Calculated properties

| Formula | System | Functional | Remark | net growth per cycle (GPC) of Sc at 200 °C [atoms/nm²] | net growth per cycle (GPC) of Sc at 300 °C [atoms/nm²] | net growth per cycle (GPC) of Sc at 400 °C [atoms/nm²] |
|---|---|---|---|---|---|---|
| thermal ALD of ScSi on Sc/Si-terminated ScSi(010) (axes c < a < b) from Sc(MeCp)3, then SiHCl3, then H2 | doses: 10 Pa for 2 s then 100 Pa for 10 s then 100 Pa for 10 s, with 5 s purges | a mean-field microkinetic model on r²SCAN+rVV10//rev-vdW-DF2 (worse than guessing on published processes) | this model missed its lab check; the model has no silicide that is richer in Si; growth from the precursor alone may be false; the precursor already loosens a ligand as it lands; the model has no sink for the precursor's carbon, so any that stays limits growth; some by-products' volatility is assumed; saturation is unsure, as dense layers rebuild the surface; no growth of ScSi, with solid SiC favoured; that may be false, as this functional puts deposition too far uphill | 0.00 | 0.012 | 0.10 |